DFT results

## Cl4Th (No. 141), lithium interstitial
r2SCAN+rVV10 with HSE06 band edges results
remark: further charges may be stable
spectral width of the emission at room temperature (h⁺ capture, initial q = 0): 0.49 eV

## CaO2 (No. 15), nitrogen at the oxygen position
r2SCAN with HSE06 band edges results
spectral width of the emission at room temperature (h⁺ capture, initial q = -1): 0.83 eV

## CdCl3Rb (No. 62), cadmium self-interstitial
r2SCAN+rVV10 with HSE06 band edges results
remark: further charges may be stable
spectral width of the emission at room temperature (h⁺ capture, initial q = 0): 0.58 eV

## 10H-CSi (No. 156), silicon vacancy, Wyckoff site 1b, x = 1/3, y = 2/3, z = 0.1
r2SCAN with HSE06 band edges results
300 K emission peak width (FWHM) for capture of a CBM electron by the +2 charge state: 0.44 eV

## B-Ta2O5 (C2/c), Gd on Ta's site
DD-RSH-CAM results
remark: further charges may be stable
300 K emission peak width (FWHM) for capture of a CBM electron by the -1 charge state: 0.82 eV

## clinopyroxene GeMgO3, fluorine at the oxygen position, 8f site, fractional coordinates 0.12, 0.26, 0.12
r2SCAN with HSE06 band edges results
spectral width of the emission at room temperature (h⁺ capture, initial q = 0): 0.87 eV

## SrLaInO4 (Pca21), La vacancy
r2SCAN with HSE06 band edges results
300 K emission peak width (FWHM) for capture of a CBM electron by the -2 charge state: 0.66 eV

## garnet-type Ca3In2O12Si3, calcium vacancy
r2SCAN with HSE06 band edges results
remark: further charges may be stable
300 K emission peak width (FWHM) for capture of a CBM electron by the -1 charge state: 0.75 eV

## YScO3 (P63cm), Zr on Sc's site
r2SCAN with HSE06 band edges results
spectral width of the emission at room temperature (h⁺ capture, initial q = 0): 0.68 eV

## double perovskite O6SbSmSr2, fluorine at the oxygen position, 4e site (0.18, 0.03, 0.27)
r2SCAN with HSE06 band edges results
spectral width of the emission at room temperature (h⁺ capture, initial q = -1): 0.75 eV

## Ba6SrZr(BO3)6 (R-3), Ni on Zr's site
r2SCAN with HSE06 band edges results
remark: further charges may be stable
300 K emission peak width (FWHM) for capture of a CBM electron by the -1 charge state: 0.71 eV

## O4SiZn2-II, cobalt at the zinc position
r2SCAN with HSE06 band edges results
300 K emission peak width (FWHM) for capture of a CBM electron by the +1 charge state: 0.66 eV